DFT results

compound  symmetry  method  remark  ΔH$_{mix}$ relative to Hf$_3$PAs (Cmcm) and Zr$_3$PAs (Cmcm) [meV atom⁻¹]
orthorhombic ZrHf$_5$P$_2$As$_2$  Amm2  MS0  doubtful: it includes the strain energy of another functional's geometry  7.828